Calculated properties

[GGA-PBEsol] IrPtO4 (No. 65), F replacing O (F_O) (next to 1 Ir and 2 Pt), 1 in 16: unit cell dimension a = 6.326 Å, cell parameter along the b axis = 6.452 Å, c-axis length = 3.206 Å, average distance from the dopant site to its 3 nearest neighbors = 2.075 Å, atomic volume change ΔΩ/Ω0 = 1.288 %
[PBE+D3(BJ)] ordered In0.5Ga0.5Se (No. 164): unit cell dimension a = 3.892 Å, c-axis length = 16.51 Å